Simulation summary

crystal	system	method	remark	avg. phonon-defect scattering rate (ΔIFC only, f = 1.5 THz) [ns⁻¹]	avg. phonon-defect scattering rate (ΔIFC only, f = 2 THz) [ns⁻¹]	avg. phonon-defect scattering rate (ΔIFC only, f = 3 THz) [ns⁻¹]	avg. phonon-defect scattering rate (ΔIFC only, f = 4 THz) [ns⁻¹]
ZnO	B_O center, charge +3, B relaxed off the site, like an interstitial beside a vacancy, no free-carrier scattering, 1e20 defects/cm³	PBEsol (partly with r2SCAN force constants) + T-matrix and Boltzmann transport	the same calculation in r2SCAN missed its lab check on dopants that give free carriers; the defect's scattering is probably a little low; from a small supercell, whose images affect the defect strongly; the force constants are rough	83	130	160	160